With optB88-vdW//rev-vdW-DF2, we obtain for the reaction Ti(N(CH3)2)* → Ti(CH3NCH2)* + H* on N/Ti-terminated TiN(100) (remark: this method puts whole depositions too far uphill) a ΔE_rxn (species adsorbed separately) of 0.59 eV.
With optB88-vdW//r²SCAN+rVV10, we obtain for the reaction Mo(CO)6 → Mo(CO)5* + CO at a full inhibitor layer of HCOOH (bound by HCOOH + OH* → CHO2* + H2O; 4.5 per nm²) on amorphous Al2O3 with 7.2×10¹⁴ OH/cm² (1.11 nm² cell) (remark: not checked against measurements; one patch of a glass that a learned potential made; the slab has a lower form) an energy of the adsorbed products relative to the separated reactants of 1.23 eV and an overall reaction energy, separated reactants to separated products of 1.46 eV.
With optB88-vdW//rev-vdW-DF2, we obtain for splitting of chemisorbed CH3CHCH2 into adsorbed CH3CHCH and a hydrogen adatom on Si-terminated NiSi2(111) (remark: not checked against measurements) a ΔE_rxn (species adsorbed separately) of 0.26 eV.
With r²SCAN+rVV10, we obtain for the ligand transfer F* + SiCl2(CH3)2 → Cl* + SiFCl(CH3)2, which hands Cl to a top Mg atom (originally bonded to 5 F) on (110)-oriented MgF2 surface (1.58 nm² cell) (remark: not checked against measurements; the ligand ends on another atom) an overall reaction energy, separated reactants to separated products of -0.12 eV and a desorption energy of the gaseous reaction product of 0.83 eV.
Calculations on the reaction Mo(cyclo[CCHCHCHCH])CpCl2* → MoCpCl2* + cyclo[CCHCHCHCH]* on Mo(110) with RPBE//rev-vdW-DF2 (remark: this method puts whole depositions too far uphill) yield a ΔE_rxn (species adsorbed separately) of 0.11 eV.
With ωB97M-V//r²SCAN+rVV10, we obtain for the reaction O-H* + WF6 → O-WF5* + HF (first ligand exchange) on a-InGaZnO4 surface, OH coverage 6.9 nm⁻² (1.16 nm² cell) (remark: not checked against measurements; one patch of a glass that a learned potential made) a reaction energy at the most stable site found, from separated reactants to separated products of -1.20 eV.
With r²SCAN+rVV10, we obtain for the reaction O-H* + Ru(cymene)(chd) → O-Ru(chd)(cymene·H)* (Ru(cymene)(chd) = (1,3-cyclohexadiene)(p-cymene)ruthenium) at a full inhibitor layer of acetic acid (bound by AcOH + OH* → C2H3O2* + H2O; 3.4 per nm²), less one molecule per cell, on amorphous SiO2 with 4.1×10¹⁴ OH/cm² (1.45 nm² cell) (remark: not checked against measurements; one patch of a glass that a learned potential made; the slab has a lower form) an energy of the adsorbed products relative to the separated reactants of 0.10 eV.
With rev-vdW-DF2, we obtain for the reaction PF* → F* + P* on Ni-terminated δ-Ni2Si(100) (axes b < a < c) (remark: not checked against measurements; the surface itself rearranges) a ΔE_rxn (species adsorbed separately) of -0.55 eV.
Calculations on SiCl2CH3(a) → CH3(a) + SiCl2(a) at the Si-terminated MoSi2(112) surface, tetragonal polymorph with RPBE//rev-vdW-DF2 (remark: not checked against measurements) yield a ΔE_rxn (species adsorbed separately) of 0.06 eV.
With RPBE//rev-vdW-DF2, we obtain for the reaction Ru(Me-amd)2(CO)2* → Ru(Me-amd)(CO)2* + Me-amd* on Al-terminated RuAl(100) (Me-amd: N,N'-dimethylacetamidinate) (remark: this method puts whole depositions too far uphill) a ΔE_rxn (species adsorbed separately) of -3.47 eV.
Calculations on the elementary step H2O* → OH* + H* on CO-covered Rh(111) with 9.9 preadsorbed CO per nm² (1.01 nm² cell) with RPBE//rev-vdW-DF2 (remark: not checked against measurements) yield a ΔE_rxn (species adsorbed separately) of 0.83 eV.
With optB88-vdW//r²SCAN+rVV10, we obtain for the reaction [C6H6N]* + HfCl4 → Cl* + [C6H6N]HfCl3 at a full inhibitor layer of aniline (bound by aniline + OH* → C6H6N* + H2O; 4.2 per nm²) on Cu2O(100) with 5.6 bridging OH per nm² (a model of copper's native oxide) (1.43 nm² cell) (remark: not checked against measurements) an overall reaction energy, separated reactants to separated products of 0.59 eV.
Calculations on splitting of chemisorbed AlBr2 into adsorbed AlBr and a bromine adatom on Al-terminated Al3Ti(110) with rev-vdW-DF2 (remark: this method puts whole depositions too far uphill) yield a ΔE_rxn (species adsorbed separately) of 0.33 eV.
With rev-vdW-DF2, we obtain for BHF(ads) → BH(ads) + F(ads) on the Ir(111) surface (remark: not checked against measurements) a ΔE_rxn (species adsorbed separately) of 0.49 eV.
With ωB97M-V//r²SCAN+rVV10, we obtain for the reaction HfCp2Cl2 → HfC10H10Cl* + Cl* (HfCp2Cl2 = dichlorobis(cyclopentadienyl)hafnium) on amorphous Ta2O5 with 4.7×10¹⁴ OH/cm² (1.27 nm² cell) (remark: not checked against measurements; one patch of a glass that a learned potential made; other bonds change too; the slab has a lower form) an energy of the adsorbed products relative to the separated reactants of -1.84 eV.
With RPBE//rev-vdW-DF2, we obtain for the reaction CH3CH2CH* → CH3CH2C* + H* on Ru(10-11) (remark: not checked against measurements) a ΔE_rxn (species adsorbed separately) of -0.75 eV.
Calculations on the reaction AlHI2* → AlI2* + H* on Al-terminated γ-TiAl(110) with RPBE//rev-vdW-DF2 (remark: this method puts whole depositions too far uphill) yield a ΔE_rxn (species adsorbed separately) of -0.39 eV.
With rev-vdW-DF2//r²SCAN+rVV10, we obtain for the reaction MoO2Br2 → MoO2Br* + Br* on amorphous WO3 with 4.1 OH/nm² (model of the native oxide on W) (1.46 nm² cell) (remark: not checked against measurements; a structure isn't fully relaxed; one patch of a glass that a learned potential made) an energy of the adsorbed products relative to the separated reactants of -0.40 eV.
Calculations on the reaction CH2CHCHC* → CHCHCHC* + H* on Ru/Si-terminated CsCl-type RuSi(110) with rev-vdW-DF2 (remark: not checked against measurements) yield a ΔE_rxn (species adsorbed separately) of 0.41 eV.
Calculations on the CH3C(O)CHC(CH2)O* + O* → CH2C(O)CHC(CH2)O* + OH* step on the (0001) surface of Co with rev-vdW-DF2 (remark: not checked against measurements) yield a ΔE_rxn (species adsorbed separately) of 0.18 eV.
Calculations on the loss of one F atom from adsorbed Al(C2H5)F to the Al/Co-terminated CoAl(110) surface, leaving Al(C2H5)* and F* with r²SCAN+rVV10//rev-vdW-DF2 (remark: this method puts whole depositions too far uphill; the slab's lower magnetic state isn't used) yield a ΔE_rxn (species adsorbed separately) of 0.42 eV.
Calculations on the reaction O-H* + SiMe3Cl → O-SiMe3* + HCl (SiMe3Cl = chlorotrimethylsilane) on amorphous HfO2 with 6.7×10¹⁴ OH/cm² (1.19 nm² cell) with rev-vdW-DF2//r²SCAN+rVV10 (remark: not checked against measurements; one patch of a glass that a learned potential made) yield an overall reaction energy, separated reactants to separated products of -0.10 eV.
Calculations on the etch step *AlCl2 + Cl2(g) → *AlCl2-Cl + Cl (on 1 Al and 1 N) (Cl2 splitting its Cl-Cl bond; once the site has reacted with 2 Cl2) on bare AlN(10-10) (0.93 nm² cell) with HSE06-D3(BJ)//r²SCAN+rVV10 (remark: not checked against measurements; other bonds change too; the product is barely a minimum; the product isn't quite the equation's) yield a reaction energy referenced to the separated reactants of -3.23 eV.
With r²SCAN+rVV10//rev-vdW-DF2, we obtain for the reaction Me-amd* + N2H4* → HMe-amd* + NH2NH* on Cu(111) (HMe-amd: N,N'-dimethylacetamidine, Me-amd: N,N'-dimethylacetamidinate) (remark: not checked against measurements) a ΔE_rxn (species adsorbed separately) of 0.00 eV.